Ba3 O6 Sc2 [I4/mmm, #139], T/K = 600 by DFT (r2SCAN) => phononic part of the thermal conductivity for heat flow along the crystallographic a axis 2.6 W m⁻¹ K⁻¹, lattice thermal conductivity along [010] 2.6 W m⁻¹ K⁻¹, lattice thermal conductivity along [001] 1.9 W m⁻¹ K⁻¹